Computed values

hydroxylated (101) face of α-cristobalite SiO2 with 4.9 OH nm⁻² present as single silanols, band of the skeletal bend at CH bonded to two C and Mg (the lower in wavenumber of 2 such; 2 modes per cell) at the reacting site after the step O-SiMe3* + MgCp2 → O-Mg(C5H5)* + Si(C5H5)Me3 (earlier: SiMe3(NMe2) binds at O-H and loses NMe2 as HNMe2), 1.6 nm² cell by rev-vdW-DF2 (remark: not checked against measurements; the product may have lower forms) => infrared intensity (per cell, field normal to the surface) 0.3 km/mol
hydroxylated monoclinic HfO2(-111) with terminal and bridging OH densities of 2.3 and 2.3 nm⁻² respectively, band of the Hf-O stretch of OH bonded to Al and Hf (one mode per cell) at the reacting site after the step O-H* + AlMe3 → O-AlMe2* + CH4, 1.3 nm² cell by rev-vdW-DF2 (remark: not checked against measurements; the product may have lower forms; less sure, as it couples to atoms that were held) => infrared intensity (per cell, field normal to the surface) 12 km/mol
otherwise clean Si(111)-2×2 with adatoms, band of the Ge-H stretch of GeH bonded to three Si (one mode per cell) at the reacting site before the step H* + H* → H2(g) (at an adatom and the nearest rest atom (Si-H and Ge-H)), 1.5 nm² cell by r2SCAN+rVV10 (remark: not checked against measurements) => infrared intensity (per cell, field normal to the surface) 12 km/mol
InGaZnO4 (amorphous, surface OH: 6.9 nm⁻²), band of the Ga-O stretch of O bonded to two Ga and In (mixed with the In-O stretch of O bonded to two Ga and In; one mode per cell) at the reacting site after the step O-GaMe2* + H2O → O-GaMe(OH)* + CH4 (earlier: GaMe3 binds at O-H and loses Me as CH4), 1.2 nm² cell by DFT (PBEsol) (remark: not checked against measurements; one small patch, and a learned potential made the glass; the product may have lower forms; rough, from few k-points) => infrared intensity (per cell, summed over both in-plane directions) 740 km/mol